[r2SCAN+D4] triclinic Al1 Ge1 Te3 (No. 2): electron effective mass m* = 0.38 m_e
[r2SCAN+D4] AgCuI2 (P-4m2): electron effective mass m* = 0.20 m_e
[DFT (r2SCAN)] SbSiTe3 (R-3): electron effective mass m* = 0.16 m_e
[r2SCAN+rVV10] orthorhombic Br1 In3 P2 S1 (No. 31): electron effective mass m* = 0.17 m_e